First-principles data

When a Ga dangling bond with two As and one O back-bond near the Al2O3/Ga-terminated GaAs(001) interface (0.8 Å into the GaAs from interface 1, the upper cation-terminated (001) face of GaAs against Al2O3, total charge 0, reaction: Ga• + H2 → Ga-H + H) is calculated with HISS + transition-state theory with a kT/h prefactor (remark: one path at one site in one model; the released atom ends up bonded, not free; not checked against measurements), the decadic logarithm of the forward rate constant in 1/s, corrected for zero-point energy, at 125 °C is 4.6, the decadic logarithm of the forward rate constant in 1/s, corrected for zero-point energy, at 400 °C is 8.2, the log10 of the ZPE-corrected reverse rate constant in s⁻¹ at 125 °C is 0.6 and the log10 of the ZPE-corrected reverse rate constant in s⁻¹ at 400 °C is 5.9.
When regular aluminum-oxygen bond near the interface of amorphous Al2O3 on amorphous In3GaZn2O8 (2.8 Å into the amorphous Al2O3 from interface 2, total charge 0, reaction: among the atoms of Al-O + HF, a step that breaks O-Al, Al-O, Al-O and O-H and forms Al-O, Al-O and O-H) is calculated with r²SCAN + transition-state theory with a kT/h prefactor (remark: one path at one site in one model; a more direct path may be much lower; an end point may not be fully relaxed; more than one step, with one saddle converged; not checked against measurements), the decadic logarithm of the forward rate constant in 1/s, corrected for zero-point energy, at 125 °C is 6.7, the decadic logarithm of the forward rate constant in 1/s, corrected for zero-point energy, at 400 °C is 9.5, the log10 of the ZPE-corrected reverse rate constant in s⁻¹ at 125 °C is 1.6 and the log10 of the ZPE-corrected reverse rate constant in s⁻¹ at 400 °C is 6.5.